1. zinc-blende InAs [F$\bar{4}$3m, cubic], tellurium-on-arsenic substitution, chemical potentials referenced to the elemental phases: HSE (remark: not checked against measurements) defect formation energy at mid-gap -0.46 eV, equilibrium charge state for a mid-gap Fermi level 1 e, formation energy in the +1 charge state with the Fermi level at the valence band maximum -0.68 eV
2. aqueous conversion of [TiO(H3SiO4)2(H2O)3] (distorted octahedral, singlet, ligand bound by 2 O, protonated at O ×6) to [Ti(H3SiO4)2(OH)2] (tetrahedral, singlet, ligand bound by 2 O, protonated at O ×6), balanced by liquid water; ligand, in any protonation state: silicate: PBE0-D3(BJ)/SMD//B3LYP-D4 with no outer waters (remark: not checked against measurements) standard Gibbs energy change at 25 °C -27.8 kJ/mol
3. the product complex of the gas-phase silylation HfF4 + SiH2Cl2 → Hf(SiHCl2)F3 + HF, singlet: ωB97X-D3(BJ) S$_{rel}$ (298 K, 1 bar, separated reactants as zero) -135.8 J/(mol K), net Hirshfeld charge on the first reactant moiety -0.08 e
4. hydroxylated monoclinic HfO2(-111), with 2.3 terminal OH and 2.3 bridging OH per nm², band of the bend of OH bonded to two Hf and Mo (the lower in wavenumber of 2 such; one mode per cell) at the reacting site after the step Mo(CO)6 → Mo(CO)5* + CO, 1.3 nm² cell: rev-vdW-DF2 (remark: such values missed their lab check in r2SCAN+rVV10; the product may have lower forms) harmonic vibrational frequency 1113 cm-1